First-principles data

Formula, Symmetry, Method, Result
orthorhombic MgCd₂ZnTe₄, #38, DFT (PBEsol), direction-averaged hole mass mh (harmonic mean) 0.205 m_0; G_VRH 15.07 GPa; isotropic Young's modulus in the Voigt–Reuss–Hill (VRH) scheme 40.33 GPa; Hill-averaged Poisson ratio 0.338; polycrystalline longitudinal sound velocity 3.409 km/s
rhombohedral Pb₄HgSe₃Te₂, #160, r2SCAN meta-GGA, direction-averaged hole mass mh (harmonic mean) 0.467 m_0
orthorhombic Sr₂PtO₄, #65, r2SCAN+D3(BJ)-ATM, direction-averaged hole mass mh (harmonic mean) 1.465 m_0
monoclinic TiSnPt₂S₇Te, #8, OFR2, direction-averaged hole mass mh (harmonic mean) 0.674 m_0
Ga2AlBN4, P-42m, DFT-LDA, direction-averaged hole mass mh (harmonic mean) 0.643 m_0; G_VRH 147.5 GPa; isotropic Young's modulus in the Voigt–Reuss–Hill (VRH) scheme 367.0 GPa; second-order elastic constant C11 376.6 GPa; second-order elastic constant C12 170.0 GPa
orthorhombic Cd₅MgS₄Se₂, #25, DFT (PBEsol), direction-averaged hole mass mh (harmonic mean) 0.296 m_0; G_VRH 16.76 GPa; isotropic Young's modulus in the Voigt–Reuss–Hill (VRH) scheme 45.79 GPa; Hill-averaged Poisson ratio 0.366; polycrystalline longitudinal sound velocity 4.092 km/s
monoclinic BaSrTeBr₂, #10, TASK, direction-averaged hole mass mh (harmonic mean) 1.132 m_0
monoclinic Ga₄Se₃STe₂, #8, r2SCAN meta-GGA, "direction-averaged hole mass mh (harmonic mean) 0.508 m_0; highest zone-center phonon frequency of the computed cell 340.3 cm-1; E_mix (ref. Ga₂Se₂Te and Ga₂S₂Te, both I41md) 0.625 meV atom⁻¹"